Computed values

formula & symmetry & functional & average DOS within approximately ±0.2 eV of the Fermi level [states/eV per atom] & spin polarization near E$_{F}$ [%] & maximum local spin moment [Bohr magnetons] \\
\hline
trigonal intermetallic Mn$_{2}$Ni$_{5}$Co & P3m1, no. 156 & GGA-PBEsol & 1.546 & -19.55 & 1.037 \\